Computed values

r2SCAN run on NiAs-type FeN finished: interband part of Im ε(ω) at a photon energy of 3 eV = 12, interband part of Im ε(ω) at a photon energy of 5 eV = 6.5
r²SCAN+rVV10 run on C₁₂H₉NO₃S₂ in No. 2 finished: Vzz(N) = -7.57 ×10²¹ V/m², N-site field-gradient asymmetry parameter = 0.36, magnitude of CQ(N) = 3.74 MHz, highest-frequency N NQR line = 3.14 MHz
r2SCAN run on YCr₂Si₂C in No. 123 finished: ρλ product along the least favorable axis = 33.9 ×10⁻¹⁶ Ω m²
r²SCAN+rVV10 run on PHSF₂ in No. 14 finished: dE_g/dP = -204 meV/GPa, computed band gap volume deformation potential = 2.04 eV, computed logarithmic volume derivative of the minimum direct bandgap = 2.02 eV, bulk modulus = 10.0 GPa
r²SCAN+rVV10 shifted to the HSE06 gap run on Sr₂Ca₂Bi₂O in No. 139 finished: long-wavelength refractive index = 2.87, electronic part of the relative permittivity (εel) = 8.21, n at 589 nm = 3.40, optical birefringence (λ → ∞) = 0.104, refractive-index anisotropy at 589 nm = 0.091, lowest photon energy with direct absorption coefficient α_dir ≥ 1 μm⁻¹ = 1.47 eV
r2SCAN run on NaRaIrH₆ in No. 216 finished: Ir 5d orbital occupancy per atom = 8.2, iridium 5d band centre (filled states only, valence band top at zero) = -1.06 eV, H 1s orbital occupancy per atom = 1.3, hydrogen 1s band centre (filled states only, valence band top at zero) = -2.17 eV
r²SCAN+rVV10 run on Sm₂(C₄O₄)₃·4H₂O in No. 14 finished: nearest-neighbour H–O distance = 0.98 Å, nearest-neighbour C–O distance = 1.24 Å, nearest-neighbour Sm–O distance = 2.35 Å
r2SCAN run on Ba₄LuIr₃O₁₂ in No. 166 finished: ΔHf = -2.24 eV/atom
r²SCAN+rVV10 run on C₂H₆Br₂SSe in No. 14 finished: electron DOS mass mde = 3.3 m₀, Nc at 300 K = 1.5e+20 per cm³, energy separation to the next conduction band = 0.00 eV, mh* = 7.2 m₀, valence band DOS mass = 10 m₀, NV (300 K) = 8e+20 per cm³
r2SCAN run on BiZrGe₂O₈ in No. 119 finished: reflectance dip wavelength = 440 nm, reflectivity at the bottom of the spectral dip = 10 %
r2SCAN run on VRuRh in P63/mmc finished: V 3d orbital occupancy per atom = 3.8, centroid of the occupied V 3d PDOS (EF = 0) = -2.46 eV, Ru 4d orbital occupancy per atom = 7.3, centroid of the occupied Ru 4d PDOS (EF = 0) = -2.87 eV, Rh 4d orbital occupancy per atom = 8.2, centroid of the occupied Rh 4d PDOS (EF = 0) = -3.63 eV
r2SCAN run on AgBi₂IrO₈ in No. 65 finished: unsigned on-site spin magnetic moment (Ir, w/ SOC) = 0.60 Bohr magnetons